Simulation summary

Hf3TiFe2 (Amm2) / PBEsol+DMFT / largest lasting moment of a d shell in the paramagnet: 0.445 μB / largest instantaneous moment of a d shell: 1.693 μB / mass enhancement of the quasiparticles: 1.347
Mo<sub>3</sub>Co<sub>2</sub>Ni intermetallic (P-6m2, #187) / DFT (PBEsol) (remark: without LO-TO splitting) / highest zone-center phonon: 248 cm⁻¹